First-principles data

1. gaseous BCl2(hfac)⁻, doublet, anion of: dichloro(hexafluoroacetylacetonato)borane: ωB97X-D3(BJ) shortest centre–ligand B–Cl bond distance 1.846 angstrom, longest center-to-ligand B–Cl distance 1.887 angstrom, center-to-ligand B-O separation 1.469 angstrom, ∠Cl–B–Cl 111 °, θ_min(Cl–B–O) 108 °, largest ∠Cl–B–O 109 °